Calculated properties

| Crystal | Space group | System | Theory | Remark | Result |
|---|---|---|---|---|---|
| Ga₄GeAs₂Te | I4̄2m | (103) facet | r2SCAN+rVV10 | - | surface energy per unit area 0.80 J/m^2 |
| CdSb₂O₆ | P3̄1m | - | DFT (r2SCAN) | - | mass per unit volume 6.49 g/cm³; decomposition energy ΔEd (compound minus competing phases) -47 meV atom⁻¹; E_coh 4.12 eV atom⁻¹ |
| YIn(BO₃)₂ | R3̄ | - | r2SCANh | without LO-TO splitting | top zone-centre optical mode 1254 cm^-1 |
| orthorhombic ZrMo₂O₈ | - | - | the Bethe-Salpeter equation for an X-ray absorption spectrum (on r2SCAN's bands) | at one of O's 6 sites | Bethe–Salpeter O 1s photoabsorption cross section at the lowest-energy peak 2.11 Mb |
| RbNaCd₃O₄ | Cm | - | DFT (r2SCAN) | - | shear modulus 19 GPa; elastic modulus (E) 51 GPa |
| BaCa2MgSi2O8 | P-3 | - | Boltzmann equation in r2SCAN | - | fractional contribution of intermode tunnelling to κph at room temperature from the phonon Boltzmann equation in r2SCAN 12.55 %; ratio of maximum to minimum directional lattice thermal conductivity at room temperature from the Boltzmann transport equation with the r2SCAN functional 1.23; minimum principal component of κph(300 K) from the BTE at the r²SCAN level 3.16 W/(m K); mean relative phonon linewidth at room temperature (r2SCAN) 2.1 %; BTE-calculated mean phonon thermal conductivity κph at room temperature using the r²SCAN functional 3.40 W/(m K) |
| ZnIn₂SnP₄ | I4̄2m | - | Boltzmann equation in r2SCAN+rVV10 | - | fractional contribution of intermode tunnelling to κph at room temperature from the phonon Boltzmann equation in r2SCAN 0.18 %; ratio of maximum to minimum directional lattice thermal conductivity at room temperature from the Boltzmann transport equation with the r2SCAN functional 1.00; minimum principal component of κph(300 K) from the BTE at the r²SCAN level 39.70 W/(m K); r2SCAN BTE mode-averaged phonon linewidth normalized by frequency at room temperature 0.33 %; BTE-calculated mean phonon thermal conductivity κph at room temperature using the r²SCAN functional 39.73 W/(m K) |
| SrCaMgAs₂ | Cmc2₁ | temperature: 300 | Boltzmann equation in the hybrid HSE06 | - | average lattice thermal conductivity at room temperature from the Boltzmann transport equation (HSE06) 2.66 W/(m K); lowest directional lattice thermal conductivity at room temperature from the Boltzmann transport equation with HSE06 2.07 W/(m K); max-to-min anisotropy ratio of the phonon thermal conductivity at room temperature from HSE06 BTE calculations 1.60; mean frequency-normalised phonon linewidth at room temperature from HSE06 Boltzmann transport 1.51 %; relative coherence contribution to the lattice thermal conductivity at room temperature (BTE, HSE06) 4.89 % |
| Ti4Ni2As3 | Amm2 | - | phonons alone in r2SCAN, at 300 K | - | r2SCAN electron mean free path at room temperature 3.0 nm |
| Ag2SnSe2S | Cmc21 | - | r2SCAN+rVV10 | - | ΔHf -0.27 eV atom⁻¹ |
| Sc₆GeSe₅ | C2/m | (101̄) facet | DFT-PBEsol | - | WF 3.30 eV |
| Ba₃IrN₃ | P6₃/m | - | DFT (r2SCAN) | - | shear modulus 30 GPa; elastic modulus (E) 77 GPa |
| GaHf3N2 | P63/mmc | - | the Boltzmann equation for a metal (on r2SCAN's electron-phonon coupling, with PBEsol's spin-orbit correction) | - | electron mean free path λ at room temperature (r2SCAN, with any SOC correction) 3.7 nm; phonon-limited electrical resistivity at room temperature 60.66 μΩ·cm; 300 K resistivity of 8-nm-wide square nanowires from r2SCAN, corrected for spin-orbit interaction where applicable 75.7 μΩ·cm; electron Drude lifetime τD at room temperature from r2SCAN, with spin–orbit correction if any 8.9 fs; resistivity anisotropy ρ_max/ρ_min (r2SCAN, with any spin-orbit correction) 1.10; r2SCAN electron-phonon resistivity at room temperature in the lowest-resistivity direction, including any SOC correction 58.80 μΩ·cm |
| La₃SiTe₂ | Fddd | - | r2SCAN+rVV10 | - | mass per unit volume 5.91 g/cm³; decomposition energy ΔEd (compound minus competing phases) -17 meV atom⁻¹; E_coh 5.33 eV atom⁻¹; electronic density of states at the Fermi level N(EF) 0.38 per eV per atom |
| TlBa2FeO5 | Cmc21 | - | hybrid DFT (HSE06) | - | thermal-conductivity-weighted median phonon mean free path at room temperature from HSE06 BTE calculations 4.9 nm; HSE06-BTE ratio of four-phonon to total scattering for heat-conducting modes at room temperature 17.0 % |
| Fe5Ni | Cmmm | j: 1.1, double counting: fixed, bands: r2scan, kelvin: 600 | r2SCAN+DMFT at 600 K with J = 1.1 eV and a fixed double counting | - | sensitivity of the electrical resistivity to a factor-of-ten decrease in the assumed scattering rate 7 %; S²σ (paramagnetic, DMFT, T = 600 K) 0.0 μW/(cm K²); electronic contribution to the thermal conductivity of the paramagnetic phase at 600 K (DMFT) 15.0 W/(m K) |